First-principles data

r²SCAN run on Ga₂O₃ in the amorphous state, Ga atom (bonded to 4 O at 1.80 to 1.85 Å) (the lower in coupling of 2 such), no defects, quench #6 (remark: such values missed their lab check; a learned potential made the glass) finished: ⁷¹Ga QCC (C_Q) = -12.2 MHz, EFG asymmetry parameter η = 0.59
r²SCAN run on amorphous In-Ga oxide (In:Ga = 1:2), Ga atom (bonded to 4 O; 2.56 Å from the defect) at an O vacancy holding one H (charge +1; as H on metal; the missing O was bonded to 1 In and 2 Ga; nearest metals Ga at 1.7 Å, In at 2.0 Å, Ga at 2.6 Å, Ga at 3.3 Å and In at 3.4 Å) (remark: not checked against measurements; a learned potential made the glass; without the cell's charged background, about 0.2 eV higher per unit of positive charge; with the core hole its sign may differ) finished: initial-state Ga 1s core-level shift (CLS) from the mean Ga binding energy in the defect-free film = 0.88 eV, initial-state chemical shift of the Ga 1s XPS binding energy from the same atom's defect-free value = 0.58 eV